Calculated properties

When Sc4Mg3Ag (P4/mmm) is calculated with r2SCAN meta-GGA, the nearest neighbours (Sc–Ag) is 2.98 Å and the nearest neighbours (Sc–Mg) is 3.08 Å.
When Br2 Cl1 Mg1 Tl1 (P4/mmm, No. 123) is calculated with r2SCAN+rVV10, the nearest neighbours (Mg–Cl) is 2.43 Å, the nearest neighbours (Mg–Br) is 2.65 Å and the nearest neighbours (Tl–Br) is 3.59 Å.
When Cl6 Li2 Np1 (P4$_2$/mnm, No. 136) is calculated with r2SCAN+U, the nearest neighbours (Li–Cl) is 2.58 Å and the nearest neighbours (Np–Cl) is 2.61 Å.
When Ca1 Hg1 O6 Ti2 (C2/c, No. 15) is calculated with r2SCAN meta-GGA, the nearest neighbours (Ti–O) is 1.77 Å, the nearest neighbours (Hg–O) is 2.05 Å and the nearest neighbours (Ca–O) is 2.36 Å.
We ran r2SCAN meta-GGA on Au4 Hf1 Pd1 (C2/m, No. 12) and found that its nearest neighbours (Au–Au) is 2.82 Å and its nearest neighbours (Hf–Pd) is 2.82 Å.
When Rh1 Sr2 Zn1 (Amm2, No. 38) is calculated with r2SCAN meta-GGA, the nearest neighbours (Rh–Zn) is 2.49 Å, the nearest neighbours (Sr–Rh) is 3.13 Å and the nearest neighbours (Sr–Zn) is 3.18 Å.
When Ag1 Ba1 O8 Ru2 (C2/m, No. 12) is calculated with r2SCAN meta-GGA, the nearest neighbours (Ru–O) is 1.74 Å, the nearest neighbours (Ag–O) is 2.20 Å and the nearest neighbours (Ba–O) is 2.70 Å.
We ran r2SCAN meta-GGA on Ag1 Ba2 Ga1 Mg6 (R$\bar{3}$m, No. 166) and found that its nearest neighbours (Mg–Ag) is 2.65 Å, its nearest neighbours (Mg–Ga) is 2.77 Å and its nearest neighbours (Ba–Mg) is 3.77 Å.
When Mn5 S6 (C2/m, No. 12) is calculated with r2SCAN meta-GGA, the nearest neighbours (Mn–S) is 2.46 Å.
We ran r2SCAN meta-GGA on Ca2LaSnN (P4/mmm) and found that its nearest neighbours (Ca–N) is 2.46 Å, its nearest neighbours (La–N) is 2.53 Å and its nearest neighbours (La–Sn) is 3.48 Å.
We ran r2SCAN meta-GGA on Au1 Zn6 Zr2 (P$\bar{3}$m1, No. 164) and found that its nearest neighbours (Zn–Zn) is 2.52 Å, its nearest neighbours (Au–Zn) is 2.55 Å and its nearest neighbours (Zr–Zn) is 2.97 Å.
We ran r2SCAN meta-GGA on RbNaRe2O8 (C2/m) and found that its nearest neighbours (Re–O) is 1.73 Å, its nearest neighbours (Na–O) is 2.48 Å and its nearest neighbours (Rb–O) is 2.81 Å.
We ran r2SCAN+rVV10 on Se6 Th2 Tl1 (Immm, No. 71) and found that its nearest neighbours (Se–Se) is 2.73 Å, its nearest neighbours (Th–Se) is 2.97 Å and its nearest neighbours (Tl–Se) is 3.37 Å.
When P3 Se8 Ta2 (Pbam, No. 55) is calculated with r2SCAN+rVV10, the nearest neighbours (P–Se) is 2.42 Å and the nearest neighbours (Ta–Se) is 2.59 Å.
When Ge1 La2 Ni9 (Cmmm, No. 65) is calculated with r2SCAN meta-GGA, the nearest neighbours (Ni–Ni) is 2.43 Å, the nearest neighbours (Ni–Ge) is 2.46 Å and the nearest neighbours (La–Ni) is 2.83 Å.
We ran r2SCAN+U on Mn1 O6 V1 W1 (P$\bar{1}$, No. 2) and found that its nearest neighbours (V–O) is 1.76 Å, its nearest neighbours (W–O) is 1.84 Å and its nearest neighbours (Mn–O) is 2.16 Å.
We ran r2SCAN meta-GGA on Ce4 Cl1 N2 S1 (P2/m, No. 10) and found that its nearest neighbours (Ce–N) is 2.54 Å, its nearest neighbours (Ce–S) is 2.93 Å and its nearest neighbours (Ce–Cl) is 2.96 Å.
When Co8 Fe1 Hf3 (R3m, No. 160) is calculated with r2SCAN meta-GGA, the nearest neighbours (Co–Co) is 2.39 Å, the nearest neighbours (Hf–Co) is 2.72 Å and the nearest neighbours (Fe–Co) is 2.76 Å.
We ran r2SCAN meta-GGA on Ge2 Ni9 W1 (P4/mmm, No. 123) and found that its nearest neighbours (Ni–Ge) is 2.47 Å, its nearest neighbours (Ni–Ni) is 2.51 Å and its nearest neighbours (W–Ni) is 2.52 Å.
When Cs1 P3 Rb1 (Fmmm, No. 69) is calculated with r2SCAN+rVV10, the nearest neighbours (P–P) is 2.15 Å, the nearest neighbours (Rb–P) is 3.46 Å and the nearest neighbours (Cs–P) is 3.71 Å.
We ran r2SCAN meta-GGA on Ca1 La2 Pd3 (P4/mmm, No. 123) and found that its nearest neighbours (La–Pd) is 3.09 Å and its nearest neighbours (Ca–Pd) is 3.15 Å.
We ran r2SCAN+rVV10 on Cl10 H30 Ir2 N10 Pt1 (C2/m, No. 12) and found that its nearest neighbours (N–H) is 1.02 Å, its nearest neighbours (Ir–N) is 2.07 Å, its nearest neighbours (H–Cl) is 2.16 Å, its nearest neighbours (Pt–Cl) is 2.32 Å and its nearest neighbours (Ir–Cl) is 2.37 Å.
We ran r2SCAN+rVV10 on K2Tl2Te2S (C2/m) and found that its nearest neighbours (Tl–S) is 2.65 Å, its nearest neighbours (Tl–Te) is 3.04 Å and its nearest neighbours (K–S) is 3.16 Å.
When B4 Co3 O12 Pa1 (C2, No. 5) is calculated with r2SCAN+U, the nearest neighbours (B–O) is 1.32 Å, the nearest neighbours (Co–O) is 1.94 Å and the nearest neighbours (Pa–O) is 2.18 Å.